Computed values

| crystal | symmetry | functional | remark | ω_max(Γ) [cm-1] |
|---|---|---|---|---|
| monoclinic ordered Sr2Sn0.5Ge0.5O4 | #12 | PBEsol | without LO-TO splitting | 770 |